## PON<sub>9</sub> in P2<sub>1</sub>/c, monoclinic
r2SCAN+rVV10 results
average partial charge on phosphorus by Bader partitioning: 3.66 e
average partial charge on oxygen by Bader partitioning: -1.49 e
average partial charge on nitrogen by Bader partitioning: -0.24 e

## TiTe<sub>3</sub>O<sub>8</sub> in Ia-3, cubic
r2SCAN results
average partial charge on titanium by Bader partitioning: 2.42 e
average partial charge on tellurium by Bader partitioning: 2.45 e
average partial charge on oxygen by Bader partitioning: -1.22 e

## SrPdIn<sub>3</sub> intermetallic in I4mm, tetragonal
r2SCAN results
average partial charge on strontium by Bader partitioning: 1.41 e
average partial charge on palladium by Bader partitioning: -1.03 e
average partial charge on indium by Bader partitioning: -0.13 e

## TiTaNi in Fddd
r2SCAN results
average partial charge on titanium by Bader partitioning: 1.21 e
average partial charge on tantalum by Bader partitioning: 0.14 e
average partial charge on nickel by Bader partitioning: -1.35 e

## Sr<sub>2</sub>HgO<sub>2</sub>At<sub>2</sub> in C2/m, monoclinic
r2SCAN+rVV10 results
average partial charge on strontium by Bader partitioning: 1.58 e
average partial charge on mercury by Bader partitioning: 0.74 e
average partial charge on oxygen by Bader partitioning: -1.25 e
average partial charge on astatine by Bader partitioning: -0.70 e

## CrMn<sub>2</sub>Ir intermetallic in P4/mmm, tetragonal
r2SCAN results
average partial charge on chromium by Bader partitioning: 0.49 e
average partial charge on manganese by Bader partitioning: 0.54 e
average partial charge on iridium by Bader partitioning: -1.57 e

## Mg2VNi9 in P4/mmm
r2SCAN results
average partial charge on magnesium by Bader partitioning: 1.59 e
average partial charge on vanadium by Bader partitioning: 1.16 e
average partial charge on nickel by Bader partitioning: -0.48 e

## CaY<sub>2</sub>ScAs<sub>4</sub> (calcium yttrium scandium arsenide) in P2/m, monoclinic
r2SCAN results
average partial charge on calcium by Bader partitioning: 1.40 e
average partial charge on yttrium by Bader partitioning: 1.81 e
average partial charge on scandium by Bader partitioning: 1.71 e
average partial charge on arsenic by Bader partitioning: -1.68 e

## Tl<sub>2</sub>PbCl<sub>8</sub> (thallium lead chloride) in C2/m, monoclinic
r2SCAN+rVV10 results
average partial charge on thallium by Bader partitioning: 1.35 e
average partial charge on lead by Bader partitioning: 1.38 e
average partial charge on chlorine by Bader partitioning: -0.51 e

## W3Al4 in I4/mmm
r2SCAN results
average partial charge on tungsten by Bader partitioning: -1.59 e
average partial charge on aluminum by Bader partitioning: 1.19 e

## Sc2RhZn3 in R-3m
r2SCAN results
average partial charge on scandium by Bader partitioning: 1.50 e
average partial charge on rhodium by Bader partitioning: -1.51 e
average partial charge on zinc by Bader partitioning: -0.50 e

## NaCaAlSi<sub>2</sub>O<sub>7</sub> in P2<sub>1</sub>, monoclinic
r2SCAN results
average partial charge on sodium by Bader partitioning: 0.90 e
average partial charge on calcium by Bader partitioning: 1.66 e
average partial charge on aluminum by Bader partitioning: 2.58 e
average partial charge on silicon by Bader partitioning: 3.31 e
average partial charge on oxygen by Bader partitioning: -1.68 e